Computed values

Q: What does r2SCAN+U give for manganostibite (Mn$_{7}$SbO$_{8}$(AsO$_{4}$))?
A: The gap slope with pressure is -9.3 meV/GPa, the calculated gap slope with log volume is 1.25 eV, the calculated least direct gap slope with log volume is 1.42 eV, the log moment slope with log volume is 0.10 and the hydrostatic bulk modulus is 135 GPa.